First-principles data

- monoclinic gallium oxide, H in an interstitial position neighboring a substitutional Be impurity at the Ga site (H_i–Be_Ga), charge 0, on the Ga site with 4 O at 1.84 to 1.87 Å, atom: Be with 4 O at 1.60 to 1.94 Å, part of the defect: PBEsol ΔSCF on r²SCAN geometries (remark: such values missed their lab check, which had only other elements) Be 1s binding energy minus that of beryllium substituting for gallium in charge state -1 0.58 eV